Computed values

compound  symmetry  system  theory  remark  result
hexagonal ZnTiO3  -  (0001) slab, 18.4 Å thin film  DFT (PBEsol)  -  electron affinity χ 3.4 eV
GaAlN2  P-4m2, #115  (100) slab, 7.9 Å thin film  DFT-LDA  -  ionisation energy 5.8 eV
LaGd3O6  Pm, #6  As_O defect (site 1 of 6), sublattice concentration 1/18  r2SCAN meta-GGA  doubtful: it includes the strain energy of another functional's geometry  energy of substitution 6.2 eV
ScHfSi  P6_3/mmc, #194  (10-10) slab, 16.1 Å thin film  DFT (PBE)  -  N(E) within ~0.2 eV of E_F 0.989 states/eV per atom
polar orthorhombic ZrO2  -  (100) slab, 7.9 Å thin film  DFT (PBEsol)  -  ionisation energy 7.3 eV
Ga2TeSe  P3m1, #156  2D sheet, 2-layer  revPBE+D3(BJ)  -  electron affinity χ 3.5 eV
CsGaS2-mC16  C2/c  (001) surface, 11.0 Å film  rSCAN  -  electron affinity χ 2.5 eV
Ba2OS  P3m1  -  PET-OMAD-S (machine-learned potential)  -  V/N 33 Å3/atom